amorphous GeSe2, reaction Se-Se + H2 → Se-H + H-Se of one molecule with one Se-Se bond, at one 2.34 Å bond picked as typical, with the attacked Se bonded to 1 Se and 1 Ge, and the leaving Se to 1 Se and 1 Ge at an angle of 102° to the bond by r²SCAN+rVV10 (remark: a learned potential made the glass) -> change in zero-point energy on forming the prereaction complex from the gas-phase molecule and the empty glass 0.11 eV, ZPE(products) − ZPE(free reactant molecule) − ZPE(empty glass) 0.12 eV
amorphous Zr2Al2O7, reaction Zr-O + H2 → Zr-H + H-O of one molecule with one Zr-O bond, at one 2.16 Å bond picked as typical, with the attacked Zr bonded to 6 O, and the leaving O to 1 Al and 2 Zr at angles of 117° and 125° to the bond by r²SCAN+rVV10 (remark: a learned potential made the glass) -> change in zero-point energy on forming the prereaction complex from the gas-phase molecule and the empty glass 0.20 eV